First-principles data

Formula & Symmetry & Case & Theory & Remark & ²⁷Al C$_Q$ [MHz] \\
\hline
wurtzite AlN & P6$_3$mc & hafnium–hafnium defect pair ($\mathrm{Hf_{Al}}$–$\mathrm{Hf_{Al}}$), charge -1, spin 1/2, about Cs symmetry, nucleus: Al with 4 N at 1.85 to 1.91 Å, 3.34 Å from the atom with the most spin, mean of 2 alike & r²SCAN on HSE06 geometries & the sign means little, as η is near 1 & -3.06 \\